At the optB88-vdW on rev-vdW-DF2 geometries level, an ordered monolayer of the alcohol C18H38O (R-OH → RO* + ½ H2, R = octadecyl) on clean Cu(111) (areal density 4.55 nm⁻², 1-molecule supercell) (remark: this kind of calculation missed its lab check; such changes were mostly too negative; noisy by about 0.05 eV) shows a work function difference (coated minus uncoated) of -1.60 eV.